{"formula": "reaction [Sn(H2O)5]²⁺ + C2H8N2 ⇌ [Sn(C2H9N2)(OH)(H2O)2]²⁺ + 2 H2O in aqueous solution", "case": "ligand, in any protonation state: ethylenediamine", "xc": "PBE0-D3(BJ)/SMD//B3LYP-D4 with 12 explicit outer waters", "remark": "the same calculation in ωB97M-V/SMD missed its lab check; the method's mean absolute error on like measurements is 3.3 log units; a structure keeps a stray imaginary mode", "log10 of the stability constant at 25 °C": 9.1}
{"formula": "complexation reaction [GeF2(H2O)] + F⁻ ⇌ [GeF3]⁻ + H2O in aqueous solution", "xc": "ωB97M-V/SMD//B3LYP-D4 with 12 explicit outer waters", "remark": "this method missed its lab check; the method's mean absolute error on like measurements is 2.5 log units", "log10 of the stability constant at 25 °C": 3.3, "Δ_rG° at 25 °C [kJ/mol]": -18.8}
{"formula": "[Ge(H2O)4]²⁺ + C2O4²⁻ = [Ge(C2O4)(H2O)] + 3 H2O (aqueous)", "case": "ligand, in any protonation state: oxalate", "xc": "DLPNO-CCSD(T)/CBS//B3LYP-D4 plus ωB97M-V/SMD solvation with no outer waters", "remark": "the same calculation in ωB97M-V/SMD missed its lab check; the method's mean absolute error on like measurements is 9.5 log units", "log10 of the stability constant at 25 °C": 31.6}
{"formula": "C3H4N2 binding to [Pb(C3H4N2)(H2O)5]²⁺ in water (giving [Pb(C3H4N2)2(H2O)4]²⁺ + H2O)", "case": "ligand, in any protonation state: pyrazole", "xc": "PBE0-D3(BJ)/SMD//B3LYP-D4 with 12 explicit outer waters", "remark": "the same calculation in ωB97M-V/SMD missed its lab check; the method's mean absolute error on like measurements is 3.3 log units", "log10 of the stability constant at 25 °C": -0.2}
{"formula": "C3H4N2 binding to [Pt(C3H4N2)(H2O)3]²⁺ in water (giving [Pt(C3H4N2)2(H2O)2]²⁺ + H2O)", "case": "ligand, in any protonation state: imidazole", "xc": "LC-ωPBE-D3(BJ)/SMD//B3LYP-D4 with no outer waters", "remark": "the same calculation in ωB97M-V/SMD missed its lab check; the method's mean absolute error on like measurements is 10.4 log units", "log10 of the stability constant at 25 °C": 16.7}
{"formula": "[Al(C2H4NO2)(H2O)4]²⁺ + C2H4NO2⁻ = [Al(C2H4NO2)2(H2O)2]⁺ + 2 H2O (aqueous)", "case": "ligand, in any protonation state: glycinate", "xc": "ωB97M-V/C-PCM//B3LYP-D4 with no outer waters", "remark": "the same calculation in ωB97M-V/SMD missed its lab check", "log10 of the stability constant at 25 °C": 24.4}
{"formula": "[CeF2(H2O)6]⁺(aq) + F⁻(aq) ⇌ [CeF3(H2O)4](aq) + 2 H2O", "xc": "ωB97M-V/SMD//B3LYP-D4 with 12 explicit outer waters", "remark": "this method missed its lab check; the method's mean absolute error on like measurements is 2.5 log units", "log10 of the stability constant at 25 °C": -2.2, "Δ_rG° at 25 °C [kJ/mol]": 12.5}
{"formula": "the aqueous equilibrium [Fe(CN)2(H2O)4]⁺ + CN⁻ ⇌ [Fe(CN)3(H2O)3] + H2O", "case": "ligand, in any protonation state: cyanide", "xc": "ωB97M-V/C-PCM//B3LYP-D4 with no outer waters", "remark": "the same calculation in ωB97M-V/SMD missed its lab check", "log10 of the stability constant at 25 °C": 18.7}
{"formula": "the aqueous equilibrium [Rh(H2O)6]³⁺ + CH2N5⁻ ⇌ [Rh(CH3N5)(OH)(H2O)4]²⁺ + H2O", "case": "ligand, in any protonation state: 5-aminotetrazolate", "xc": "PBE0-D3(BJ)/SMD//B3LYP-D4 with 12 explicit outer waters", "remark": "the same calculation in ωB97M-V/SMD missed its lab check; the method's mean absolute error on like measurements is 3.3 log units", "log10 of the stability constant at 25 °C": 12.3}
{"formula": "[Co(H2O)6]²⁺ + C6H12NO4⁻ = [Co(C6H12NO4)(H2O)2]⁺ + 4 H2O (aqueous)", "case": "ligand, in any protonation state: bicinate", "xc": "LC-ωPBE-D3(BJ)/SMD//B3LYP-D4 with no outer waters", "remark": "the same calculation in ωB97M-V/SMD missed its lab check; the method's mean absolute error on like measurements is 10.4 log units", "log10 of the stability constant at 25 °C": 20.1}